Calculated properties

At the r2SCAN ΔSCF on r2SCAN+rVV10 geometries level, a surface Cu atom (bonded to 9 Cu, and to C of the adsorbate; 0.2 Å above the adsorbate-free surface's top heavy atom; one of 4 alike) beside intact adsorbed Co2(CO)8 on adsorbate-free Cu (111) facet (areal coverage of 1.14 per square nanometer) (remark: its lab check passed, but had no case like this; at best metastable, as a reacted form is lower) shows a Cu 2p3/2 BE (vs. E_F, one-point calibration to experiment) of 933.16 eV, a Cu 2p3/2 binding energy shift relative to the substrate peak of 0.36 eV, an initial-state contribution to the Cu 2p3/2 core-level shift relative to the substrate peak of 0.57 eV and a core-hole screening contribution to the Cu 2p3/2 BE shift relative to the substrate signal of -0.21 eV.